Calculated properties

When triclinic BaAgO4 (P-1) is calculated with HSE06 hybrid DFT, the crystallographic density D_x is 5.349 g/cc, the mean nearest-neighbour (NN) spacing is 1.839 Å, the cell length a is 4.792 Å, the unit-cell parameter b is 6.178 Å, the c lattice constant is 6.642 Å and the mean Ag–neighbor distance (4 nearest neighbors) is 2.007 Å.

We ran r2SCAN meta-GGA on tetragonal LiAlI4 (I-4) ((100) biaxial strain, ε_∥ = -1.5%, ε_⊥ = 0) (remark: without LO-TO splitting) and found that its highest Γ-point phonon frequency is 338 cm⁻¹.

When HgZnSSe (P3m1) (+2% biaxial strain in the (0001) plane) is calculated with r2SCAN meta-GGA, the cell length a is 4.124 Å, the c lattice constant is 6.740 Å, the crystallographic density D_x is 6.306 g/cc, the mean nearest-neighbour (NN) spacing is 2.473 Å, the shortest center-to-vertex distance in the Hg coordination polyhedron is 2.534 Å and the longest Hg bond length in the first coordination shell is 2.637 Å.

When La2Pd2GeAs (P-6m2) (at 1 GPa) is calculated with HSEsol+SOC, the mean atomic volume is 21.9 Å3/atom.